Simulation summary

Formula	Symmetry	System	Method	Result
Cu	-	(111) film, about 8 Å thick, with Pd for the outermost Cu	MS2	mean density of states in a window of roughly ±0.2 eV centred on E_F 0.403 states/eV per atom
TlBiSeTe	R3m	-	GGA-PBEsol	lattice parameter along the a axis 4.369 angstrom; lattice parameter c 22.68 angstrom; mass density 8.240 g cm⁻³; mean distance to the closest neighbouring atom 3.057 angstrom; separation of the closest pair of atoms 2.995 angstrom